Calculated properties

r²SCAN+rVV10 run on tetragonal K2PbHgS4 (potassium lead mercury sulfide) (I-42m) finished: cell volume per atom = 25.5 Å^3/atom